Computed values

Formula  Theory  Remark  Result
a single Ge adatom on bare TiN(100)  r2SCAN+rVV10  this method missed its lab check on barriers  lowest-barrier direction's hop activation energy 0.879 eV
isolated Co adatom on Co(0001) with 0.25 ML of Ni substituted into the surface layer  r2SCAN+rVV10  not checked against measurements; the added element's arrangement is assumed  lowest-barrier direction's hop activation energy 0.152 eV
isolated Mo adatom on Mo(110) with 0.25 ML of Ni substituted into the surface layer  DFT-PBEsol  not checked against measurements; the added element's arrangement is assumed  lowest-barrier direction's hop activation energy 1.054 eV; exchange diffusion barrier with a surface atom 1.091 eV
single ruthenium adatom on Cu(100) whose surface layer is a quarter Mn  r2SCAN+rVV10  not checked against measurements; functionals disagree on its spin; the added element's arrangement is assumed  lowest-barrier direction's hop activation energy 0.609 eV; exchange diffusion barrier with a surface atom 1.042 eV
one Mn atom adsorbed on Si(111) with each topmost Si atom capped by a single H  HSE06//r2SCAN+rVV10  the same calculation in r2SCAN+rVV10 missed its lab check on barriers; the adatom is metastable, as it's lower once it enters or rearranges the surface; the program warned about an electronic state  lowest-barrier direction's hop activation energy 0.046 eV
single Ru adatom on 0.25 ML S/Ru(0001)  DFT-PBEsol  not checked against measurements; functionals disagree on its spin; the added element's arrangement is assumed  lowest-barrier direction's hop activation energy 0.716 eV
single copper adatom on W(110) whose surface layer is a quarter Ni  r2SCAN+rVV10  not checked against measurements; the added element's arrangement is assumed  lowest-barrier direction's hop activation energy 0.561 eV
isolated Ir adatom on Ir(111) with 0.25 ML of Ni substituted into the surface layer  r2SCAN+rVV10  not checked against measurements; the slab's magnetism may be an artefact; the added element's arrangement is assumed  lowest-barrier direction's hop activation energy 0.623 eV
hydrogen adatom on nickel (111)  r2SCAN+rVV10  this method missed its lab check on barriers  lowest-barrier direction's hop activation energy 0.152 eV
lone Cu adatom on two epitaxial Ti monolayers strained to the in-plane lattice of the underlying Ta(110)  DFT-PBEsol  not checked against measurements; the added element's arrangement is assumed  lowest-barrier direction's hop activation energy 0.250 eV
a single Mo adatom on Fe(100)  r2SCAN+rVV10  this method missed its lab check on barriers  lowest-barrier direction's hop activation energy 0.404 eV; exchange diffusion barrier with a surface atom 0.739 eV
individual chlorine atom on otherwise adsorbate-free NiSi(010) (Pnma indexing, smallest lattice constant b)  RPBE  the same calculation in r2SCAN+rVV10 missed its lab check on barriers; probably depends on the cell's size; the thin slab distorts; the surface is metastable, as it has a lower form  lowest-barrier direction's hop activation energy 0.454 eV; activation energy for surface diffusion by hopping, second-lowest-barrier direction 0.956 eV